DFT results

Compound; Space group; Functional; Result; measured
LiF; #186; r2SCAN; "ρ 2.18 g/cm³; formation energy with respect to competing phases 39 meV per atom; atomisation energy per atom 4.36 eV/atom"; "LiF (Fm-3m): cohesive energy 850 kJ/mol, or 4.4 eV per atom; LiF (NaCl type, Fm-3m): density 2.64 g/cm³"
TlHgSb; #194; r²SCAN+rVV10; "ρ 10.75 g/cm³; atomisation energy per atom 1.84 eV/atom; DOS at the Fermi level 0.521 per eV per atom"; -
Pd3P2S8; P-3m1; r²SCAN+rVV10; "ρ 3.57 g/cm³; formation energy with respect to competing phases -43 meV per atom; atomisation energy per atom 3.84 eV/atom"; -
CrLaC2; #62; r2SCAN; "ρ 6.17 g/cm³; atomisation energy per atom 5.71 eV/atom; DOS at the Fermi level 0.20 per eV per atom"; -